Simulation summary

[EAM (force field)] CoNi₂Pt(100) (space group I4/mmm, tetragonal), film thickness 5.4 Å: γ_surf = 2.35 J/m2
[DFT-PBEsol] NPdTi₂(112̄0) (space group R3̄m, rhombohedral), film thickness 4.4 Å: γ_surf = 2.29 J/m2
[HISS] BaYCuSe3 (space group P21/m), (010) surface, 4.1 Å film (remark: doubtful: it includes the strain energy of another functional's geometry): γ_surf = 0.53 J/m2
[hybrid DFT (HSE06)] AuCoHf₂(010) (space group P2₁/m, monoclinic), film thickness 8.3 Å (remark: doubtful: it includes the strain energy of another functional's geometry): γ_surf = 2.02 J/m2
[PET-MAD-S 1.6 (machine-learned potential)] As₂Ca₂Ra(112̄0) (space group P3̄m1, trigonal), film thickness 12.2 Å: γ_surf = 0.77 J/m2
[WC] NbW2Mo8 (space group C2/m), (110) surface, 8.3 Å film (remark: doubtful: it includes the strain energy of another functional's geometry): γ_surf = 3.59 J/m2
[HSE12s+SOC] Ca3PdCu (space group P21/m), (010) surface, 8.3 Å film (remark: doubtful: it includes the strain energy of another functional's geometry): γ_surf = 0.67 J/m2
[PET-OMat-S (machine-learned potential)] CaGa₂Ge₂Sr₂(010) (space group Immm, orthorhombic), film thickness 4.6 Å: γ_surf = 0.57 J/m2
[HSE12s] Ge₆MoV₂(001) (space group C222, orthorhombic), film thickness 19.7 Å (remark: doubtful: it includes the strain energy of another functional's geometry): γ_surf = 0.30 J/m2
[DFT-PBEsol] GaO₄Ta(010) (space group Pbcn, orthorhombic), film thickness 17.4 Å: γ_surf = 1.21 J/m2
[PET-OMat-S (machine-learned potential)] AlCaCu(100) (space group Pnma, orthorhombic), film thickness 3.5 Å: γ_surf = 0.92 J/m2
[LDA (VWN)] Al₃U(111) (space group Pm3̄m, cubic), film thickness 4.9 Å (remark: not the ground state; doubtful: it includes the strain energy of another functional's geometry): γ_surf = 1.70 J/m2
[hybrid DFT (HSE06)] O₄SnZr(100) (space group I4̄m2, tetragonal), film thickness 7.9 Å: γ_surf = 1.03 J/m2
[r²SCAN+SOC] As₂Rh₂Y(100) (space group P4/nmm, tetragonal), film thickness 6.2 Å (remark: doubtful: it includes the strain energy of another functional's geometry): γ_surf = 1.11 J/m2
[SevenNet-0 (machine-learned potential)] Co₇Pt₃(110) (space group C2/m, monoclinic), film thickness 14.0 Å: γ_surf = 2.12 J/m2
[SevenNet-0 (machine-learned potential)] Ca2ZnNAs (space group P21/m), (100) surface, 12.7 Å film: γ_surf = 0.56 J/m2
[DFT (r2SCAN)] MgRu₂Sn₂(100) (space group P4/mbm, tetragonal), film thickness 3.7 Å: γ_surf = 1.70 J/m2
[r²SCAN+SOC] GaHfSc₂(110) (space group P4/mmm, tetragonal), film thickness 4.5 Å: γ_surf = 1.32 J/m2
[PET-MAD-S 1.6 (machine-learned potential)] CCsNSe(010) (space group Pnma, orthorhombic), film thickness 6.3 Å: γ_surf = 0.12 J/m2
[hybrid DFT (HSE06)] Cs₂O₄U(100) (space group I4/mmm, tetragonal), film thickness 10.9 Å: γ_surf = 0.44 J/m2
[hybrid DFT (HSE06)] La3RhAl3Sn2 (space group P-62m), (10-10) surface, 12.9 Å film (remark: doubtful: it includes the strain energy of another functional's geometry): γ_surf = 0.89 J/m2
[BEEF-vdW] D019 TiCo3 (space group P63/mmc), (0001) surface, 8.2 Å film (remark: doubtful: it includes the strain energy of another functional's geometry): γ_surf = 2.13 J/m2
[MACE-MPA-0 (machine-learned potential)] Al₂As₂Sr(112̄0) (space group P6₃/mmc, hexagonal), film thickness 6.0 Å: γ_surf = 0.65 J/m2
[DFT (r2SCAN)] Al₃NiY(001) (space group Pnma, orthorhombic), film thickness 21.1 Å: γ_surf = 1.80 J/m2
[PBEsol+D3(BJ)] Cu₂HgS₂Se₂Si(110) (space group Fmm2, orthorhombic), film thickness 5.6 Å (remark: doubtful: it includes the strain energy of another functional's geometry): γ_surf = 0.78 J/m2
[optB88-vdW] GeHf(001) (space group Fm3̄m, cubic), film thickness 21.5 Å: γ_surf = 1.12 J/m2
[DFT-PBEsol] Au₄La₃Sn₂(010) (space group C2/m, monoclinic), film thickness 9.4 Å: γ_surf = 1.16 J/m2
[mBEEF] P₄Pd₂Sr(100) (space group I4/mmm, tetragonal), film thickness 13.8 Å (remark: doubtful: it includes the strain energy of another functional's geometry): γ_surf = 0.41 J/m2
[PET-OMAD-S (machine-learned potential)] MgLaCuGa2 (space group I-4m2), (100) surface, 6.4 Å film: γ_surf = 1.03 J/m2
[vdW-DF3-opt2] BaIn₂Te₄(101) (space group P4/nbm, tetragonal), film thickness 5.4 Å (remark: doubtful: it includes the strain energy of another functional's geometry): γ_surf = 0.33 J/m2
[HSE12+SOC] Ge₅S₂Se₂Te(112̄0) (space group R3m, rhombohedral), film thickness 3.9 Å (remark: doubtful: it includes the strain energy of another functional's geometry): γ_surf = 0.12 J/m2
[r²SCAN+D3(BJ)] Au7Cu2 (space group P-62m), (10-10) surface, 6.7 Å film: γ_surf = 1.55 J/m2